Within CCSD(T)//PBE0-D3(BJ), the gas-phase reaction BaCp2 + H2O → BaCp(OH) + CpH (remark: not checked against measurements) is found to have a reaction enthalpy at 298 K of 66.7 kJ/mol.

Within r2SCAN-D4//ωB97X-D3(BJ), gas-phase ligand exchange between MoCl₄ and Si₂H₆ to form MoHCl₃ and SiH₃SiH₂Cl (remark: not checked against measurements) is found to have a reaction enthalpy at 298 K of 28.1 kJ/mol.

Within PBE0-D3(BJ)//ωB97X-D3(BJ), the gas-phase abstraction MoHCp(CO)3 + H → MoCp(CO)3 + H2 (remark: the same calculation in ωB97M-V missed its lab check on transition metals' reaction enthalpies) is found to have a reaction enthalpy at 298 K of -137.1 kJ/mol.

Within PBE0-D3(BJ), the gas-phase reaction InMe2(NMe2) → InHMe2 + MeN=CH2 (remark: not checked against measurements) is found to have a reaction enthalpy at 298 K of 120.6 kJ/mol and a reaction entropy at 298 K and 1 bar of 170 J/(mol K).

Within CCSD(T)//ωB97X-D3(BJ), gas-phase ligand exchange between TiF₄ and Zn(C₂H₅)₂ to form Ti(C₂H₅)F₃ and Zn(C₂H₅)F (remark: not checked against measurements) is found to have a reaction enthalpy at 298 K of 62.7 kJ/mol.

Within CCSD(T)//ωB97X-D3(BJ), the gas-phase conversion of ZnCl₂ to Zn(SiCl₃)Cl via silylation by SiHCl₃ with release of HCl (remark: not checked against measurements) is found to have a reaction enthalpy at 298 K of 94.1 kJ/mol.

gas-phase ligand exchange between In(CH₃)₃ and Zn(C₂H₅)₂ to form In(C₂H₅)(CH₃)₂ and Zn(C₂H₅)(CH₃) was studied in PW6B95-D3(BJ)//ωB97X-D3(BJ) (remark: not checked against measurements), where its reaction enthalpy at 298 K equals -4.7 kJ/mol.

the gas-phase reaction AsH2Et → AsH3 + C2H4 was studied in r2SCAN-D4//PBE0-D3(BJ) (remark: not checked against measurements), where its reaction enthalpy at 298 K equals 102.8 kJ/mol.

Within r2SCAN-D4//ωB97X-D3(BJ), the gas-phase ligand exchange TaBr5 + AlCl3 → TaBr4Cl + AlBrCl2 (remark: not checked against measurements) is found to have a reaction enthalpy at 298 K of -2.2 kJ/mol.

Within RPBE//PBE0-D3(BJ), the gas-phase reaction MoH2Cp2 → MoH2Cp + Cp (remark: not checked against measurements; a ground state's spin is unsure) is found to have a reaction enthalpy at 298 K of 425.6 kJ/mol.

Within PBE0-D3(BJ)//ωB97X-D3(BJ), the gas-phase protolysis SiH2Cl2 + HN(CH3)2 → SiH2ClN(CH3)2 + HCl is found to have a reaction enthalpy at 298 K of 22.2 kJ/mol.

the gas-phase reaction CH2CHCHCH2 → CH2CCCH2 + H2 was studied in r2SCAN-D4//PBE0-D3(BJ) (remark: not checked against measurements), where its reaction enthalpy at 298 K equals 197.9 kJ/mol.

Within r2SCAN-D4//PBE0-D3(BJ), the gas-phase reaction Ir(CH2CHCHCH2)Cp → IrCp + CH2CHCHCH2 (remark: not checked against measurements) is found to have a reaction enthalpy at 298 K of 450.4 kJ/mol.

the gas-phase reaction CH3CCN(CH3)CH3 → CH3CCNCH3 + CH3 was studied in r2SCAN-D4//PBE0-D3(BJ), where its reaction enthalpy at 298 K equals 224.9 kJ/mol.

the gas-phase reaction Co(MeCp)2 + HF → Co(MeCp)F + MeCpH was studied in PBE0-D3(BJ) (remark: not checked against measurements; a ground state's spin is unsure), where its reaction enthalpy at 298 K equals 57.7 kJ/mol and its reaction entropy at 298 K and 1 bar equals 73 J/(mol K).

Within PW6B95-D3(BJ)//ωB97X-D3(BJ), the gas-phase oxidative addition Ir(acac)(cod) + HCl → IrH(acac)(cod)Cl (acac: acetylacetonate, cod: 1,5-cyclooctadiene) (remark: the same calculation in ωB97M-V missed its lab check on transition metals' reaction enthalpies) is found to have a reaction enthalpy at 298 K of -50.3 kJ/mol.

Within r2SCAN-D4//ωB97X-D3(BJ), the gas-phase oxidative addition Pt(CH3)2(cod) + SiH4 → PtH(SiH3)(CH3)2(cod) (cod: 1,5-cyclooctadiene) (remark: the same calculation in ωB97M-V missed its lab check on transition metals' reaction enthalpies; a species has a lower, rearranged form) is found to have a reaction enthalpy at 298 K of 8.9 kJ/mol.

the gas-phase reaction IrH(CO)4 → IrH(CO)3 + CO was studied in RPBE//PBE0-D3(BJ) (remark: not checked against measurements), where its reaction enthalpy at 298 K equals 89.7 kJ/mol.

the gas-phase abstraction Nb((CH3)3CN)(N(CH3)2)3 + H → Nb((CH3)3CN)(CH3NCH2)(N(CH3)2)2 + H2 was studied in ωB97M-V//ωB97X-D3(BJ) (remark: this method missed its lab check on transition metals' reaction enthalpies), where its reaction enthalpy at 298 K equals -61.7 kJ/mol, its Gibbs energy of reaction at 100 °C and 1 bar equals -77.0 kJ/mol, its Gibbs energy of reaction at 200 °C and 1 bar equals -81.0 kJ/mol, its Gibbs energy of reaction at 300 °C and 1 bar equals -85.1 kJ/mol and its Gibbs energy of reaction at 400 °C and 1 bar equals -89.3 kJ/mol.

the gas-phase protolysis IrH(CO)4 + N2H4 → Ir(NH2NH)(CO)4 + H2 was studied in r2SCAN-D4//ωB97X-D3(BJ) (remark: the same calculation in ωB97M-V missed its lab check on transition metals' reaction enthalpies; a species has a lower, rearranged form), where its reaction enthalpy at 298 K equals 92.3 kJ/mol.

Within optB88-vdW//PBE0-D3(BJ), the gas-phase reaction SiF2I2 → SiF2I + I is found to have a reaction enthalpy at 298 K of 285.4 kJ/mol.

the gas-phase reaction VO(OiPr)3 + HF → VOF(OiPr)2 + iPrOH was studied in ωB97M(2)//PBE0-D3(BJ) (remark: not checked against measurements), where its reaction enthalpy at 298 K equals -16.3 kJ/mol.

Within PBE0-D3(BJ)//ωB97X-D3(BJ), SiH₂Cl₂ + SiCl₂ → SiHCl₂SiHCl₂ (insertion, gas phase) is found to have a reaction enthalpy at 298 K of -148.7 kJ/mol.

Within PW6B95-D3(BJ)//ωB97X-D3(BJ), the gas-phase reaction CH3C(O)OH + Si(O)(OSiH3)3 → CH2C(O)OH + Si(OH)(OSiH3)3 (second reactant: a molecular model of a non-bridging oxygen, which is an Si-O radical; surface modeled: silica) (remark: not checked against measurements) is found to have a reaction enthalpy at 298 K of -92.4 kJ/mol.